Simulation summary

PBEsol+DMFT predicts that Nb₂C (P3̄m1, No. 164) (shear strain of +2.4% between the [11̄00] and [112̄0] directions) has a largest screened d-shell local moment in the paramagnetic phase of 0.019 μB, a maximum instantaneous local moment of a d shell of 1.682 μB and a mass enhancement factor of 1.080. PET-OMat-S (machine-learned potential) gives PtNi₂Cu₃ (Amm2, No. 38) (shear strain of +3.38% between the [001] and [100] directions) a strain energy per atom of 1.596 meV per atom and a shear stress τ of 1.231 GPa. In the lab, MnCoSn (Ni2In type, P63/mmc) shows a saturation moment per atom of 0.7 μB. HSE06 gives MnCoSn (Cmcm, No. 63) (remark: doubtful: it relaxed to a cell whose proportions differ from the given one's by over 8%) a net spin moment of 1.89 μ_B/atom. PBE0 gives SrPbW₂Se₈ (I4̄, No. 82) a calculated electronic band gap of 1.86 eV.